GGA-PBE gives Si<sub>5</sub>C<sub>4</sub>Ge (I-4, no. 82) ((001) plane strained biaxially by +1%, remaining dimensions unchanged) a strain energy per atom of 2.951 meV atom⁻¹ and an average in-plane stress (σ<sub>xx</sub> + σ<sub>yy</sub>)/2 (tensile > 0) of 3.803 GPa.
rev-vdW-DF2 predicts that Ti<sub>2</sub>S<sub>3</sub>Se (P3m1, no. 156) (+1.5% biaxial strain parallel to (0001)) has a volume of 19.8 Å^3/atom.